* a-InGaZnO₄ cooled at a rate of 270 × 10¹² K/s, O atom (bonded to 2 Ga and 1 Zn; 2.80 Å from the defect) at an O vacancy (charge +2; the missing O was bonded to 1 Ga and 2 Zn; nearest metals Zn at 2.2 Å, Zn at 2.4 Å, Ga at 2.5 Å, Ga at 2.7 Å and Ga at 2.7 Å): DFT (r2SCAN) (remark: such values missed their lab check; a learned potential made the glass; includes a lasting rearrangement of the glass) nuclear quadrupole coupling constant C_Q of ¹⁷O 5.45 MHz, quadrupole asymmetry parameter η 0.30